Calculated properties

NiIr2 in Immm | r2SCAN | calculated bandgap energy: 0.00 eV